Simulation summary

RuO2 [P4_2/mnm], zirconium substituting for ruthenium (Zr_Ru), 1 in 8 | LDA (remark: doubtful: it includes the strain energy of another functional's geometry) | substitutional energy: -5.85 eV
AgInHfS4 [Imma], Pb substituting for In, 1 in 4 | LDA (remark: doubtful: it includes the strain energy of another functional's geometry) | substitutional energy: 1.00 eV
B3 MgSe, cadmium substituting for magnesium (Cd_Mg), 1 in 27 | PET-OMat-S (machine-learned potential) | substitutional energy: 1.26 eV
NiTi2 [Fd-3m], indium substituting for titanium (In_Ti) (6-fold site), 1 in 16 | r2SCAN+rVV10 | substitutional energy: 0.41 eV
AgPtF4 [Fmmm], iridium substituting for platinum (Ir_Pt), 1 in 4 | r2SCAN (remark: doubtful: it includes the strain energy of another functional's geometry) | substitutional energy: -0.36 eV
IrO2 [Pa-3], As substituting for Ir, 1 in 16 | r2SCAN (remark: doubtful) | substitutional energy: 0.00 eV
SiSe2 [P21/c], Pb substituting for Si (site 2 of 2), 1 in 8 | r2SCAN+rVV10 | substitutional energy: 1.35 eV
HfZr5P6 [C2/m], Ti substituting for Zr (site 3 of 3), 1 in 15 | AM05 (remark: doubtful: it includes the strain energy of another functional's geometry) | substitutional energy: 0.70 eV